carbon-depositing step CH₃C(C)C(C)(CH₃)O* → CH₃C(C)C(CH₃)O* + C* on the (0001) face of ruthenium
functional: RPBE//rev-vdW-DF2
remark: not checked against measurements
ΔEr (each adsorbed species calculated separately): -0.74 eV